Simulation summary

We ran transition-state theory on optB88-vdW//r2SCAN+rVV10 (no better than guessing on published processes) on the initial uptake of SiH4 with no inhibitor on bare Si0.5Ge0.5(100), with buckled dimers (p(2×2)) versus amorphous SiO2 with 4.1 OH per nm² (precursor at 10 Pa) (remark: r2SCAN+rVV10 missed its lab check on sticking probabilities; first steps on ideal surfaces, not a film's selectivity; one patch of a glass that a learned potential made; the slab has a lower form; this approach missed its lab check on selectivity) and found that its log10 of the uptake rate on bare SiGe over that on SiO2 (400 °C) is 7.0.